## monolayer SnS2 on a polar monolayer of CuInP2Se6, √3×√3 on 1×1 cells, rotated by 30°, the polar layer strained to fit, the polar layer's dipole towards SnS2, which lies on its side with the Cu
HSE06 on r²SCAN+rVV10 geometries results
remark: not checked against measurements
valence band maximum of SnS2 relative to that of the polar layer: -1.376 eV
energy of the highest SnS2 valence state with respect to the vacuum underneath the polar layer: -7.682 eV
conduction band offset ΔE_c (SnS2 minus polar layer): -1.383 eV
SnS2 CBM referenced to the vacuum level on the polar-layer side: -5.186 eV

## (101)-oriented α-cristobalite SiO2 with surface concentrations of 2.4 × 10¹⁴ OSi(CH3)3/cm² and 2.4 × 10¹⁴ OH/cm², Cl atom (bonded to Al; one of 3 alike) of intact adsorbed AlCl3, θ = 0.61 nm⁻²
PBEsol ΔSCF on r²SCAN+rVV10 geometries results
remark: not checked against measurements; one of several forms of this termination
Cl 2p3/2 core-level shift (CLS) from the line of Cl bound to Al in gas-phase AlCl3: -2.30 eV

## clean (110) surface of tungsten, reaction WCl5 → WCl5* (between the inhibitors) at a full inhibitor layer of butanethiol (bound by BuSH → C4H9* + S* + ½ H2; 2.7 per nm²), 1.48 nm² periodic slab, gas held at 10 Pa
transition-state theory on r²SCAN+rVV10 results
remark: not checked against measurements; from a constrained structure, not a true saddle; the adsorbed precursor is ionized, so this holds only at about one per cell; the inhibitors move aside, over an unknown barrier; the product can fall back, so it assumes a further step that takes 1 s; the top may be a constrained point on the way into the layer; with estimated vibrations
log10 of the net rate per site in s⁻¹ at 250 °C, ignoring competing reactions: 4.1
log10 of the net rate per site in s⁻¹ at 400 °C, ignoring competing reactions: 2.7
log10 of the net rate per site in s⁻¹ at 550 °C, ignoring competing reactions: -0.3

## C substituting for O in an orthorhombic Hf0.5Zr0.5O2 stack between TiN(111) electrodes with 5.6 nm⁻² excess O, in orthorhombic Hf0.5Zr0.5O2, 6.7 Å from the outermost electrode plane at interface 1, site coordinated by 2 Hf and 1 Zr, 6.3×10¹³ cm⁻²
LAK results
remark: one site in one model; includes a wider rearrangement of the stack; not checked against measurements
defect formation energy (DFE) at the electrode's E_F, w.r.t. C(graphite) and molecular O2: 6.00 eV

## 2H-MoS2, Sb-on-Mo substitution (SbMo)
r²SCAN+rVV10 results
nearest-neighbour distance d_NN of Sb (neighbour: S), charge 0: 2.49 Å
distance of the Sb atom from the lattice site, charge 0: 0.09 Å
nearest-neighbour distance d_NN of Sb (neighbour: S), charge -1: 2.49 Å
distance of the Sb atom from the lattice site, charge -1: 0.07 Å

## a-In–Ga–Zn–O with cation ratio In:Ga:Zn = 1:3:2, In atom (bonded to 5 O; 3.21 Å from the defect) at interstitial H (charge -1; as H on metal; nearest metals In at 1.8 Å, Ga at 2.7 Å, Ga at 2.7 Å, Zn at 2.8 Å and Zn at 2.9 Å)
r2SCAN results
remark: such values missed their lab check, which had only other elements; a learned potential made the glass; usually not the lowest form at this charge
¹¹⁵In NQCC (C_Q): 273 MHz
asymmetry η_Q of the quadrupole coupling tensor: 0.21

## pristine ruthenium (0001) substrate, C atom (in C14H17Ru; bonded to H, 2 C and Ru, and to Ru of the surface; one of 2 alike) of the adsorbed product of the step Ru(EtCp)2 → C14H17Ru* + H* (Ru(EtCp)2 dissociates at a C-H bond of an ethyl's CH3), θ = 0.99 nm⁻²
r²SCAN ΔSCF on r²SCAN+rVV10 geometries results
remark: its lab check passed, but had no case like this; the product may have lower forms
C 1s BE (vs. E_F, one-point calibration to experiment): 285.10 eV

## CH2CHC(C)O adsorbed on Mo(321)
rev-vdW-DF2 results
sum of net atomic Bader charges over the adsorbate: -1.85 e
ΔΦ (after minus before adsorption) at one adsorbate per 1.11 nm²: -0.04 eV
highest adsorbate normal-mode frequency (harmonic approximation): 3069 1/cm

## F/Cu(110) with 22.3 F atoms nm⁻² adsorbed on the originally clean surface, removal of one surface atom as CuF2(g), periodic surface cell, 0.72 nm² in area
r²SCAN+rVV10 results
remark: not checked against measurements; a rebuilt layer, which a real surface needn't reach; an upper bound
removal energy of the most easily removed site found, with surface species providing any ligands: 2.96 eV

## the reaction MoO(OH)* → MoO2* + H* on Si-terminated Mo5Si3(110)
rev-vdW-DF2 results
d(O–H) at the transition state for the bond being cleaved: 1.28 Å
absolute value of the transition-state imaginary frequency, frozen slab: 1308 1/cm
transition-state net Bader charge of the adsorbate: -0.80 e
ZPVE correction to the forward barrier height: -0.16 eV

## H-terminated Si(100)-(2×1) (one H per dimer atom), C atom (in C4H12NSi; bonded to 3 H and C; one of 2 alike) of the adsorbed product of the step Si-H* + SiH2(NEt2)2 → Si-SiH2(NEt2)* + HNEt2, θ = 0.85 nm⁻²
r²SCAN+rVV10 results
remark: the product may have lower forms
length of the C–H bond: 1.09 Å
C-C bond distance: 1.52 Å
height relative to the topmost heavy atom of the surface before adsorption: 3.8 Å

## non-crystalline Al2O3 with an areal fluorine density of 7.2 atoms nm⁻², reaction F* + RuO4 → RuO4F* (bound by one of its O in the place of that F), 1.11 nm² of surface per supercell
HSE06-D3(BJ)//r²SCAN+rVV10 results
remark: not checked against measurements; one patch of a glass that a learned potential made; the slab has a lower form
ΔE_rxn (separated reactants → adsorbed products): -0.10 eV

## one Ne atom on free-standing pristine monolayer h-BN
RPBE-D3(0) on r²SCAN+rVV10 geometries results
remark: r2SCAN+rVV10 missed its lab check on the few such cases measured
physisorption energy E_phys (negative if exothermic): -0.034 eV

## reaction Al(CH3)* → Al* + CH3* on Al-terminated γ-TiAl(110)
rev-vdW-DF2 results
d(Al–C) at the transition state for the bond being cleaved: 2.68 Å
absolute value of the transition-state imaginary frequency, frozen slab: 127 1/cm
transition-state net Bader charge of the adsorbate: -0.87 e
ZPVE correction to the forward barrier height: -0.03 eV

## bare NiSi(010), in the setting Pnma, whose b is the shortest axis, (dimethylamino)trimethylsilane adsorbed, 1.13 nm² cell
transition-state theory on rev-vdW-DF2//r²SCAN+rVV10 results
remark: not checked against measurements; the slab has a lower form
activation energy of non-dissociative desorption at 250 °C (Arrhenius): 1.19 eV
base-10 logarithm of the rate constant for desorption of the intact molecule in s⁻¹ at 150 °C: 5.0
base-10 logarithm of the rate constant for desorption of the intact molecule in s⁻¹ at 250 °C: 7.7
base-10 logarithm of the rate constant for desorption of the intact molecule in s⁻¹ at 350 °C: 9.5
base-10 logarithm of the rate constant for desorption of the intact molecule in s⁻¹ at 450 °C: 10.8

## the gas-phase dissociation W(O)H⁺ → WH + O⁺
ωB97M-V//ωB97X-D3(BJ) results
remark: not checked against measurements
dissociation energy D_0: 12.96 eV